## C10H5F4MnO2 in P-1, #2
r²SCAN+rVV10 shifted to the HSE06 gap results
zero-frequency electronic refractive index: 1.78
ε_inf: 3.16
real part of the complex refractive index at 589 nm: 1.82
optical anisotropy Δn in the long-wavelength limit: 0.099
optical birefringence at 589 nm: 0.111
Abbe no.: 30

## AmO6PtSr2 in P21/c, #14
r²SCAN shifted to the HSE06 gap results
zero-frequency electronic refractive index: 2.46
ε_inf: 6.05
real part of the complex refractive index at 589 nm: 3.26
optical anisotropy Δn in the long-wavelength limit: 0.037
optical birefringence at 589 nm: 0.546
energy at which direct absorption first reaches 1 per micrometre: 2.04 eV

## Cs3La2Te6Y in C2/m, #12
r²SCAN+rVV10 shifted to the HSE06 gap results
zero-frequency electronic refractive index: 2.42
ε_inf: 5.84
real part of the complex refractive index at 589 nm: 2.69
optical anisotropy Δn in the long-wavelength limit: 0.109
optical birefringence at 589 nm: 0.196
energy at which direct absorption first reaches 1 per micrometre: 2.71 eV

## Sr3MgIrO6 in R-3c
r²SCAN shifted to the HSE06 gap results
zero-frequency electronic refractive index: 2.33
ε_inf: 5.42
optical anisotropy Δn in the long-wavelength limit: 0.579
optical birefringence at 589 nm: 1.237
energy at which direct absorption first reaches 1 per micrometre: 1.48 eV
calculated optical absorption onset relative to E_g: 0.11 eV

## Ca2PtRhO6 in C2/m
r²SCAN shifted to the HSE06 gap results
zero-frequency electronic refractive index: 2.64
ε_inf: 6.98
real part of the complex refractive index at 589 nm: 3.72
optical anisotropy Δn in the long-wavelength limit: 0.633
optical birefringence at 589 nm: 2.707
energy at which direct absorption first reaches 1 per micrometre: 2.07 eV

## CsCdNpS3 in Cmcm
r²SCAN+rVV10 shifted to the HSE06 gap results
zero-frequency electronic refractive index: 2.20
ε_inf: 4.86
real part of the complex refractive index at 589 nm: 2.34
optical anisotropy Δn in the long-wavelength limit: 0.175
optical birefringence at 589 nm: 0.256
energy at which direct absorption first reaches 1 per micrometre: 2.67 eV

## Li2O6TiV2 in P-1, #2
r²SCAN+U shifted to the HSE06 gap results
zero-frequency electronic refractive index: 2.14
ε_inf: 4.60
real part of the complex refractive index at 589 nm: 2.26
optical anisotropy Δn in the long-wavelength limit: 0.388
optical birefringence at 589 nm: 0.545
energy at which direct absorption first reaches 1 per micrometre: 2.66 eV

## TaWO5 in C2/c
r²SCAN+U shifted to the HSE06 gap results
zero-frequency electronic refractive index: 2.45
ε_inf: 6.00
real part of the complex refractive index at 589 nm: 2.62
optical anisotropy Δn in the long-wavelength limit: 0.439
optical birefringence at 589 nm: 0.567
energy at which direct absorption first reaches 1 per micrometre: 2.82 eV